First-principles data

Q: What does collision-limit rate theory on CCSD(T)//ωB97X-D3(BJ) give for the gas-phase ligand exchange SnCl2 + Zn(C2H5)2 → Sn(C2H5)Cl + Zn(C2H5)Cl (remark: not checked against measurements; no saddle was found, and the real rate may be far lower)?
A: The upper limit to log₁₀ k at 100 °C (high-pressure limit, k in cm³ molecule⁻¹ s⁻¹) is -9.6, the upper limit to log₁₀ k at 200 °C (high-pressure limit, k in cm³ molecule⁻¹ s⁻¹) is -9.6, the upper limit to log₁₀ k at 300 °C (high-pressure limit, k in cm³ molecule⁻¹ s⁻¹) is -9.5 and the upper limit to log₁₀ k at 400 °C (high-pressure limit, k in cm³ molecule⁻¹ s⁻¹) is -9.5.

Task: estimate the collision-limit rate theory on r2SCAN-D4//ωB97X-D3(BJ) result for the ligand-exchange pathway from TaI5 + Al(CH3)2Cl to TaClI4 + Al(CH3)2I in the gas phase (remark: not checked against measurements; no saddle was found, and the real rate may be far lower).
Answer: upper limit to log₁₀ k at 100 °C (high-pressure limit, k in cm³ molecule⁻¹ s⁻¹) -9.6, upper limit to log₁₀ k at 200 °C (high-pressure limit, k in cm³ molecule⁻¹ s⁻¹) -9.6, upper limit to log₁₀ k at 300 °C (high-pressure limit, k in cm³ molecule⁻¹ s⁻¹) -9.6 and upper limit to log₁₀ k at 400 °C (high-pressure limit, k in cm³ molecule⁻¹ s⁻¹) -9.5

Q: What does collision-limit rate theory on PBE0-D3(BJ)//ωB97X-D3(BJ) give for the gas-phase ligand exchange TiCl4 + BH3 → TiHCl3 + BH2Cl (remark: not checked against measurements; no saddle was found, and the real rate may be far lower)?
A: The upper limit to log₁₀ k at 100 °C (high-pressure limit, k in cm³ molecule⁻¹ s⁻¹) is -17.9, the upper limit to log₁₀ k at 200 °C (high-pressure limit, k in cm³ molecule⁻¹ s⁻¹) is -15.7, the upper limit to log₁₀ k at 300 °C (high-pressure limit, k in cm³ molecule⁻¹ s⁻¹) is -14.3 and the upper limit to log₁₀ k at 400 °C (high-pressure limit, k in cm³ molecule⁻¹ s⁻¹) is -13.3.

Task: estimate the collision-limit rate theory on PBE0-D3(BJ)//ωB97X-D3(BJ) result for the ligand-exchange pathway from AlF3 + BH3 to AlHF2 + BH2F in the gas phase (remark: not checked against measurements; no saddle was found, and the real rate may be far lower).
Answer: upper limit to log₁₀ k at 100 °C (high-pressure limit, k in cm³ molecule⁻¹ s⁻¹) -9.8, upper limit to log₁₀ k at 200 °C (high-pressure limit, k in cm³ molecule⁻¹ s⁻¹) -9.6, upper limit to log₁₀ k at 300 °C (high-pressure limit, k in cm³ molecule⁻¹ s⁻¹) -9.4 and upper limit to log₁₀ k at 400 °C (high-pressure limit, k in cm³ molecule⁻¹ s⁻¹) -9.3

Task: estimate the collision theory for hard spheres 5 Å across result for the gas-phase reaction Si(OCH3)3(CH2CH2CH3) + Si(O)(OSiH3)2 → Si(OCH3)(OSiH3)2(OSi(OCH3)2(CH2CH2CH3)) (second reactant: a molecular model of a silanone, which is an Si=O; surface modeled: silica) (remark: not checked against measurements; no saddle was found, and the real rate may be far lower).
Answer: upper limit to log₁₀ k at 100 °C (high-pressure limit, k in cm³ molecule⁻¹ s⁻¹) -9.6, upper limit to log₁₀ k at 200 °C (high-pressure limit, k in cm³ molecule⁻¹ s⁻¹) -9.5, upper limit to log₁₀ k at 300 °C (high-pressure limit, k in cm³ molecule⁻¹ s⁻¹) -9.5 and upper limit to log₁₀ k at 400 °C (high-pressure limit, k in cm³ molecule⁻¹ s⁻¹) -9.5

Q: What does collision theory for hard spheres 5 Å across give for the insertion reaction CuCl + SiCl2 → Cu(SiCl3) in the gas phase (remark: not checked against measurements; no saddle was found, and the real rate may be far lower; may be far slower at low pressure)?
A: The upper limit to log₁₀ k at 100 °C (high-pressure limit, k in cm³ molecule⁻¹ s⁻¹) is -9.5, the upper limit to log₁₀ k at 200 °C (high-pressure limit, k in cm³ molecule⁻¹ s⁻¹) is -9.5, the upper limit to log₁₀ k at 300 °C (high-pressure limit, k in cm³ molecule⁻¹ s⁻¹) is -9.4 and the upper limit to log₁₀ k at 400 °C (high-pressure limit, k in cm³ molecule⁻¹ s⁻¹) is -9.4.

Task: estimate the collision-limit rate theory on r2SCAN-D4//ωB97X-D3(BJ) result for the gas-phase formation of Cu(CH3O) and HCl from CuCl and CH3OH by protonolysis (remark: the same calculation in ωB97M-V missed its lab check on rates; no saddle was found, and the real rate may be far lower; the pair may be trapped as a complex).
Answer: upper limit to log₁₀ k at 100 °C (high-pressure limit, k in cm³ molecule⁻¹ s⁻¹) -25.6, upper limit to log₁₀ k at 200 °C (high-pressure limit, k in cm³ molecule⁻¹ s⁻¹) -22.1, upper limit to log₁₀ k at 300 °C (high-pressure limit, k in cm³ molecule⁻¹ s⁻¹) -19.8 and upper limit to log₁₀ k at 400 °C (high-pressure limit, k in cm³ molecule⁻¹ s⁻¹) -18.2

Task: estimate the collision-limit rate theory on PW6B95-D3(BJ)//ωB97X-D3(BJ) result for the gas-phase ligand exchange Cu(Me-amd) + Zn(C2H5)2 → Cu(C2H5) + Zn(Me-amd)(C2H5) (Me-amd: N,N'-dimethylacetamidinate) (remark: not checked against measurements; no saddle was found, and the real rate may be far lower; the pair may be trapped as a complex).
Answer: upper limit to log₁₀ k at 100 °C (high-pressure limit, k in cm³ molecule⁻¹ s⁻¹) -9.6, upper limit to log₁₀ k at 200 °C (high-pressure limit, k in cm³ molecule⁻¹ s⁻¹) -9.5, upper limit to log₁₀ k at 300 °C (high-pressure limit, k in cm³ molecule⁻¹ s⁻¹) -9.5 and upper limit to log₁₀ k at 400 °C (high-pressure limit, k in cm³ molecule⁻¹ s⁻¹) -9.4

Task: estimate the collision-limit rate theory on r2SCAN-D4//ωB97X-D3(BJ) result for the gas-phase protolysis AlCl3 + H2O2 → Al(OOH)Cl2 + HCl (remark: the same calculation in ωB97M-V missed its lab check on rates; no saddle was found, and the real rate may be far lower; a second search found a slower path, over a saddle).
Answer: upper limit to log₁₀ k at 100 °C (high-pressure limit, k in cm³ molecule⁻¹ s⁻¹) -9.9, upper limit to log₁₀ k at 200 °C (high-pressure limit, k in cm³ molecule⁻¹ s⁻¹) -9.8, upper limit to log₁₀ k at 300 °C (high-pressure limit, k in cm³ molecule⁻¹ s⁻¹) -9.8 and upper limit to log₁₀ k at 400 °C (high-pressure limit, k in cm³ molecule⁻¹ s⁻¹) -9.8

Task: estimate the collision theory for hard spheres 5 Å across result for the gas-phase oxidative addition Rh(EtCp) + H2 → RhH2(EtCp) (remark: not checked against measurements; no saddle was found, and the real rate may be far lower; needs a change of spin, so may be far slower; may be far slower at low pressure).
Answer: upper bound on log10(k_∞/cm³ molecule⁻¹ s⁻¹) on the singlet surface at 100 °C -8.8, upper bound on log10(k_∞/cm³ molecule⁻¹ s⁻¹) on the singlet surface at 200 °C -8.8, upper bound on log10(k_∞/cm³ molecule⁻¹ s⁻¹) on the singlet surface at 300 °C -8.7 and upper bound on log10(k_∞/cm³ molecule⁻¹ s⁻¹) on the singlet surface at 400 °C -8.7

Task: estimate the collision-limit rate theory on r2SCAN-D4//ωB97X-D3(BJ) result for the gas-phase reaction HfI4 + SiH3OSiOSiH3 → Hf(SiI(OSiH3)2)I3 (second reactant: a molecular model of a twofold Si, which is a silylene; surface modeled: silica) (remark: not checked against measurements; no saddle was found, and the real rate may be far lower; the new group bends back onto the metal, which a surface may not allow; one step's saddle wasn't found in DFT; the bond is only partly broken in the product).
Answer: upper limit to log₁₀ k at 100 °C (high-pressure limit, k in cm³ molecule⁻¹ s⁻¹) -9.7, upper limit to log₁₀ k at 200 °C (high-pressure limit, k in cm³ molecule⁻¹ s⁻¹) -9.7, upper limit to log₁₀ k at 300 °C (high-pressure limit, k in cm³ molecule⁻¹ s⁻¹) -10.0 and upper limit to log₁₀ k at 400 °C (high-pressure limit, k in cm³ molecule⁻¹ s⁻¹) -10.6

Q: What does collision-limit rate theory on r2SCAN-D4//ωB97X-D3(BJ) give for the ligand-exchange pathway from TiCl4 + AlH(CH3)2 to TiHCl3 + Al(CH3)2Cl in the gas phase (remark: not checked against measurements; no saddle was found, and the real rate may be far lower)?
A: The upper limit to log₁₀ k at 100 °C (high-pressure limit, k in cm³ molecule⁻¹ s⁻¹) is -10.2, the upper limit to log₁₀ k at 200 °C (high-pressure limit, k in cm³ molecule⁻¹ s⁻¹) is -9.9, the upper limit to log₁₀ k at 300 °C (high-pressure limit, k in cm³ molecule⁻¹ s⁻¹) is -9.8 and the upper limit to log₁₀ k at 400 °C (high-pressure limit, k in cm³ molecule⁻¹ s⁻¹) is -9.6.

Task: estimate the collision-limit rate theory on PBE0-D3(BJ)//ωB97X-D3(BJ) result for the gas-phase ligand exchange Ni(CH2CHCH2)2 + Al(CH3)3 → Ni(CH2CHCH2)(CH3) + Al(CH2CHCH2)(CH3)2 (remark: not checked against measurements; no saddle was found, and the real rate may be far lower; one step's saddle wasn't found in DFT).
Answer: upper limit to log₁₀ k at 100 °C (high-pressure limit, k in cm³ molecule⁻¹ s⁻¹) -27.0, upper limit to log₁₀ k at 200 °C (high-pressure limit, k in cm³ molecule⁻¹ s⁻¹) -22.8, upper limit to log₁₀ k at 300 °C (high-pressure limit, k in cm³ molecule⁻¹ s⁻¹) -20.1 and upper limit to log₁₀ k at 400 °C (high-pressure limit, k in cm³ molecule⁻¹ s⁻¹) -18.1

Task: estimate the collision-limit rate theory on PBE0-D3(BJ)//ωB97X-D3(BJ) result for the gas-phase ligand exchange NbCl5 + AlI3 → NbCl4I + AlClI2 (remark: not checked against measurements; no saddle was found, and the real rate may be far lower).
Answer: upper limit to log₁₀ k at 100 °C (high-pressure limit, k in cm³ molecule⁻¹ s⁻¹) -9.8, upper limit to log₁₀ k at 200 °C (high-pressure limit, k in cm³ molecule⁻¹ s⁻¹) -9.7, upper limit to log₁₀ k at 300 °C (high-pressure limit, k in cm³ molecule⁻¹ s⁻¹) -9.7 and upper limit to log₁₀ k at 400 °C (high-pressure limit, k in cm³ molecule⁻¹ s⁻¹) -9.7

Task: estimate the collision-limit rate theory on PBE0-D3(BJ)//ωB97X-D3(BJ) result for the gas-phase protolysis Rh(acac)(cod) + CH3OH → Rh(CH3O)(cod) + Hacac (Hacac: acetylacetone (enol), acac: acetylacetonate, cod: 1,5-cyclooctadiene) (remark: the same calculation in ωB97M-V missed its lab check on rates; no saddle was found, and the real rate may be far lower).
Answer: upper limit to log₁₀ k at 100 °C (high-pressure limit, k in cm³ molecule⁻¹ s⁻¹) -25.5, upper limit to log₁₀ k at 200 °C (high-pressure limit, k in cm³ molecule⁻¹ s⁻¹) -21.7, upper limit to log₁₀ k at 300 °C (high-pressure limit, k in cm³ molecule⁻¹ s⁻¹) -19.3 and upper limit to log₁₀ k at 400 °C (high-pressure limit, k in cm³ molecule⁻¹ s⁻¹) -17.6

Q: What does collision theory for hard spheres 5 Å across give for the gas-phase insertion Co(tmeda)Cl2 + SiH2 → Co(SiH2Cl)(tmeda)Cl (tmeda: tetramethylethylenediamine) (remark: not checked against measurements; no saddle was found, and the real rate may be far lower; may be far slower at low pressure)?
A: The upper limit to log₁₀ k at 100 °C (high-pressure limit, k in cm³ molecule⁻¹ s⁻¹) is -9.4, the upper limit to log₁₀ k at 200 °C (high-pressure limit, k in cm³ molecule⁻¹ s⁻¹) is -9.3, the upper limit to log₁₀ k at 300 °C (high-pressure limit, k in cm³ molecule⁻¹ s⁻¹) is -9.3 and the upper limit to log₁₀ k at 400 °C (high-pressure limit, k in cm³ molecule⁻¹ s⁻¹) is -9.2.

Q: What does collision theory for hard spheres 5 Å across give for the gas-phase reaction MoCl5 + Si(OSiH3)3 → MoCl4 + SiCl(OSiH3)3 (second reactant: a molecular model of an E′ centre, which is a threefold Si with an unpaired electron; surface modeled: silica) (remark: not checked against measurements; no saddle was found, and the real rate may be far lower)?
A: The upper limit to log₁₀ k at 100 °C (high-pressure limit, k in cm³ molecule⁻¹ s⁻¹) is -9.7, the upper limit to log₁₀ k at 200 °C (high-pressure limit, k in cm³ molecule⁻¹ s⁻¹) is -9.6, the upper limit to log₁₀ k at 300 °C (high-pressure limit, k in cm³ molecule⁻¹ s⁻¹) is -9.6 and the upper limit to log₁₀ k at 400 °C (high-pressure limit, k in cm³ molecule⁻¹ s⁻¹) is -9.5.

Task: estimate the collision-limit rate theory on r2SCAN-D4//ωB97X-D3(BJ) result for the gas-phase protolysis AlF3 + CH3OH → Al(CH3O)F2 + HF (remark: the same calculation in ωB97M-V missed its lab check on rates; no saddle was found, and the real rate may be far lower; the pair may be trapped as a complex).
Answer: upper limit to log₁₀ k at 100 °C (high-pressure limit, k in cm³ molecule⁻¹ s⁻¹) -15.1, upper limit to log₁₀ k at 200 °C (high-pressure limit, k in cm³ molecule⁻¹ s⁻¹) -13.8, upper limit to log₁₀ k at 300 °C (high-pressure limit, k in cm³ molecule⁻¹ s⁻¹) -13.0 and upper limit to log₁₀ k at 400 °C (high-pressure limit, k in cm³ molecule⁻¹ s⁻¹) -12.4

Q: What does collision-limit rate theory on r2SCAN-D4//ωB97X-D3(BJ) give for the gas-phase ligand exchange TaBr5 + Al(CH3)2Cl → TaBr4Cl + Al(CH3)2Br (remark: not checked against measurements; no saddle was found, and the real rate may be far lower)?
A: The upper limit to log₁₀ k at 100 °C (high-pressure limit, k in cm³ molecule⁻¹ s⁻¹) is -9.7, the upper limit to log₁₀ k at 200 °C (high-pressure limit, k in cm³ molecule⁻¹ s⁻¹) is -9.6, the upper limit to log₁₀ k at 300 °C (high-pressure limit, k in cm³ molecule⁻¹ s⁻¹) is -9.6 and the upper limit to log₁₀ k at 400 °C (high-pressure limit, k in cm³ molecule⁻¹ s⁻¹) is -9.6.

Q: What does collision-limit rate theory on PBE0-D3(BJ)//ωB97X-D3(BJ) give for the ligand-exchange pathway from TaI5 + AlCl3 to TaClI4 + AlCl2I in the gas phase (remark: not checked against measurements; no saddle was found, and the real rate may be far lower)?
A: The upper limit to log₁₀ k at 100 °C (high-pressure limit, k in cm³ molecule⁻¹ s⁻¹) is -9.7, the upper limit to log₁₀ k at 200 °C (high-pressure limit, k in cm³ molecule⁻¹ s⁻¹) is -9.7, the upper limit to log₁₀ k at 300 °C (high-pressure limit, k in cm³ molecule⁻¹ s⁻¹) is -9.6 and the upper limit to log₁₀ k at 400 °C (high-pressure limit, k in cm³ molecule⁻¹ s⁻¹) is -9.6.

Task: estimate the collision theory for hard spheres 5 Å across result for the ligand-exchange pathway from TaBr5 + Al(C2H5)3 to Ta(C2H5)Br4 + Al(C2H5)2Br in the gas phase (remark: not checked against measurements; no saddle was found, and the real rate may be far lower; one step's saddle wasn't found in DFT).
Answer: upper limit to log₁₀ k at 100 °C (high-pressure limit, k in cm³ molecule⁻¹ s⁻¹) -9.6, upper limit to log₁₀ k at 200 °C (high-pressure limit, k in cm³ molecule⁻¹ s⁻¹) -9.6, upper limit to log₁₀ k at 300 °C (high-pressure limit, k in cm³ molecule⁻¹ s⁻¹) -9.6 and upper limit to log₁₀ k at 400 °C (high-pressure limit, k in cm³ molecule⁻¹ s⁻¹) -9.5

Q: What does collision-limit rate theory on PBE0-D3(BJ)//ωB97X-D3(BJ) give for the gas-phase formation of MoO(CH3O)Cl2 and HCl from MoOCl3 and CH3OH by protonolysis (remark: the same calculation in ωB97M-V missed its lab check on rates; no saddle was found, and the real rate may be far lower)?
A: The upper limit to log₁₀ k at 100 °C (high-pressure limit, k in cm³ molecule⁻¹ s⁻¹) is -10.7, the upper limit to log₁₀ k at 200 °C (high-pressure limit, k in cm³ molecule⁻¹ s⁻¹) is -10.7, the upper limit to log₁₀ k at 300 °C (high-pressure limit, k in cm³ molecule⁻¹ s⁻¹) is -10.6 and the upper limit to log₁₀ k at 400 °C (high-pressure limit, k in cm³ molecule⁻¹ s⁻¹) is -10.6.

Q: What does collision theory for hard spheres 5 Å across give for the gas-phase ligand exchange Cu(iPr-amd) + AlH3 → CuH + AlH2(iPr-amd) (iPr-amd: N,N'-diisopropylacetamidinate) (remark: not checked against measurements; no saddle was found, and the real rate may be far lower; the pair may be trapped as a complex)?
A: The upper limit to log₁₀ k at 100 °C (high-pressure limit, k in cm³ molecule⁻¹ s⁻¹) is -9.4, the upper limit to log₁₀ k at 200 °C (high-pressure limit, k in cm³ molecule⁻¹ s⁻¹) is -9.3, the upper limit to log₁₀ k at 300 °C (high-pressure limit, k in cm³ molecule⁻¹ s⁻¹) is -9.3 and the upper limit to log₁₀ k at 400 °C (high-pressure limit, k in cm³ molecule⁻¹ s⁻¹) is -9.2.

Task: estimate the collision-limit rate theory on PBE0-D3(BJ)//ωB97X-D3(BJ) result for the gas-phase ligand exchange Ni(CH2CHCH2)Cp + AlCl3 → NiCpCl + Al(CH2CHCH2)Cl2 (remark: not checked against measurements; no saddle was found, and the real rate may be far lower; needs a change of spin, so may be far slower).
Answer: log10 k (upper bound, k in cm³ molecule⁻¹ s⁻¹, triplet path, high-pressure limit, 100 °C) -15.4, log10 k (upper bound, k in cm³ molecule⁻¹ s⁻¹, triplet path, high-pressure limit, 200 °C) -13.8, log10 k (upper bound, k in cm³ molecule⁻¹ s⁻¹, triplet path, high-pressure limit, 300 °C) -12.8 and log10 k (upper bound, k in cm³ molecule⁻¹ s⁻¹, triplet path, high-pressure limit, 400 °C) -12.0

Q: What does collision-limit rate theory on PW6B95-D3(BJ)//ωB97X-D3(BJ) give for the gas-phase ligand exchange ScBr3 + Al(CH3)2Cl → ScBr2Cl + Al(CH3)2Br (remark: not checked against measurements; no saddle was found, and the real rate may be far lower; the pair may be trapped as a complex)?
A: The upper limit to log₁₀ k at 100 °C (high-pressure limit, k in cm³ molecule⁻¹ s⁻¹) is -9.8, the upper limit to log₁₀ k at 200 °C (high-pressure limit, k in cm³ molecule⁻¹ s⁻¹) is -9.7, the upper limit to log₁₀ k at 300 °C (high-pressure limit, k in cm³ molecule⁻¹ s⁻¹) is -9.7 and the upper limit to log₁₀ k at 400 °C (high-pressure limit, k in cm³ molecule⁻¹ s⁻¹) is -9.6.

Q: What does collision-limit rate theory on ωB97M-V//ωB97X-D3(BJ) give for the gas-phase ligand exchange ScCl3 + AlH(CH3)2 → ScHCl2 + Al(CH3)2Cl (remark: not checked against measurements; no saddle was found, and the real rate may be far lower; the pair may be trapped as a complex)?
A: The upper limit to log₁₀ k at 100 °C (high-pressure limit, k in cm³ molecule⁻¹ s⁻¹) is -14.8, the upper limit to log₁₀ k at 200 °C (high-pressure limit, k in cm³ molecule⁻¹ s⁻¹) is -13.4, the upper limit to log₁₀ k at 300 °C (high-pressure limit, k in cm³ molecule⁻¹ s⁻¹) is -12.5 and the upper limit to log₁₀ k at 400 °C (high-pressure limit, k in cm³ molecule⁻¹ s⁻¹) is -11.9.

Task: estimate the collision-limit rate theory on PW6B95-D3(BJ)//ωB97X-D3(BJ) result for the ligand-exchange pathway from HfF4 + Al(CH3)3 to Hf(CH3)F3 + Al(CH3)2F in the gas phase (remark: not checked against measurements; no saddle was found, and the real rate may be far lower; the pair may be trapped as a complex).
Answer: upper limit to log₁₀ k at 100 °C (high-pressure limit, k in cm³ molecule⁻¹ s⁻¹) -9.9, upper limit to log₁₀ k at 200 °C (high-pressure limit, k in cm³ molecule⁻¹ s⁻¹) -9.7, upper limit to log₁₀ k at 300 °C (high-pressure limit, k in cm³ molecule⁻¹ s⁻¹) -9.6 and upper limit to log₁₀ k at 400 °C (high-pressure limit, k in cm³ molecule⁻¹ s⁻¹) -9.5

Q: What does collision theory for hard spheres 5 Å across give for the gas-phase oxidative addition of H2 to Ir(acac)(CO) to give IrH2(acac)(CO) (acac: acetylacetonate) (remark: not checked against measurements; no saddle was found, and the real rate may be far lower; may be far slower at low pressure)?
A: The upper limit to log₁₀ k at 100 °C (high-pressure limit, k in cm³ molecule⁻¹ s⁻¹) is -8.8, the upper limit to log₁₀ k at 200 °C (high-pressure limit, k in cm³ molecule⁻¹ s⁻¹) is -8.8, the upper limit to log₁₀ k at 300 °C (high-pressure limit, k in cm³ molecule⁻¹ s⁻¹) is -8.7 and the upper limit to log₁₀ k at 400 °C (high-pressure limit, k in cm³ molecule⁻¹ s⁻¹) is -8.7.

Q: What does collision theory for hard spheres 5 Å across give for the gas-phase oxidative addition IrCp(CO) + SiH2Cl2 → IrH(SiHCl2)Cp(CO) (remark: not checked against measurements; no saddle was found, and the real rate may be far lower; needs a change of spin, so may be far slower; may be far slower at low pressure)?
A: The upper bound on log10(k_∞/cm³ molecule⁻¹ s⁻¹) on the singlet surface at 100 °C is -9.6, the upper bound on log10(k_∞/cm³ molecule⁻¹ s⁻¹) on the singlet surface at 200 °C is -9.5, the upper bound on log10(k_∞/cm³ molecule⁻¹ s⁻¹) on the singlet surface at 300 °C is -9.5 and the upper bound on log10(k_∞/cm³ molecule⁻¹ s⁻¹) on the singlet surface at 400 °C is -9.5.

Task: estimate the collision-limit rate theory on ωB97M-V//ωB97X-D3(BJ) result for the gas-phase ligand exchange Al(CH3CH(CH3)O)(CH3)2 + AlH3 → AlH(CH3CH(CH3)O)(CH3) + AlH2(CH3) (remark: not checked against measurements; no saddle was found, and the real rate may be far lower; the pair may be trapped as a complex).
Answer: upper limit to log₁₀ k at 100 °C (high-pressure limit, k in cm³ molecule⁻¹ s⁻¹) -9.5, upper limit to log₁₀ k at 200 °C (high-pressure limit, k in cm³ molecule⁻¹ s⁻¹) -9.4, upper limit to log₁₀ k at 300 °C (high-pressure limit, k in cm³ molecule⁻¹ s⁻¹) -9.4 and upper limit to log₁₀ k at 400 °C (high-pressure limit, k in cm³ molecule⁻¹ s⁻¹) -9.3

Task: estimate the collision-limit rate theory on PBE0-D3(BJ)//ωB97X-D3(BJ) result for the gas-phase ligand exchange ScCp2Cl + BH3 → ScHCp2 + BH2Cl (remark: not checked against measurements; no saddle was found, and the real rate may be far lower).
Answer: upper limit to log₁₀ k at 100 °C (high-pressure limit, k in cm³ molecule⁻¹ s⁻¹) -24.8, upper limit to log₁₀ k at 200 °C (high-pressure limit, k in cm³ molecule⁻¹ s⁻¹) -21.3, upper limit to log₁₀ k at 300 °C (high-pressure limit, k in cm³ molecule⁻¹ s⁻¹) -19.1 and upper limit to log₁₀ k at 400 °C (high-pressure limit, k in cm³ molecule⁻¹ s⁻¹) -17.5

Q: What does collision-limit rate theory on CCSD(T)//ωB97X-D3(BJ) give for the gas-phase ligand exchange HfF4 + AlH3 → HfHF3 + AlH2F (remark: not checked against measurements; no saddle was found, and the real rate may be far lower; the pair may be trapped as a complex)?
A: The upper limit to log₁₀ k at 100 °C (high-pressure limit, k in cm³ molecule⁻¹ s⁻¹) is -11.7, the upper limit to log₁₀ k at 200 °C (high-pressure limit, k in cm³ molecule⁻¹ s⁻¹) is -10.9, the upper limit to log₁₀ k at 300 °C (high-pressure limit, k in cm³ molecule⁻¹ s⁻¹) is -10.4 and the upper limit to log₁₀ k at 400 °C (high-pressure limit, k in cm³ molecule⁻¹ s⁻¹) is -10.1.